First-principles data

crystal  space group  case  theory  calculated HOMO-LUMO gap [eV]
wittichenite (Cu3BiS3)  -  Cl_S (site 2 of 3), 1 in 12  DFT-PBEsol  0.000
copper zinc tin sulfide (Cu2ZnSnS4)  I-4  Ga_Zn, 1 in 4  PBEsol+D3(BJ)  0.000
ordered CoGe0.25Si0.75  R3  Si_Co⁰ (next to 6 Co, 1 Ge and 6 Si), 32-atom cell  TPSS  0.000
ordered InSb0.75As0.25  P-43m  -  DFT-PBEsol  0.000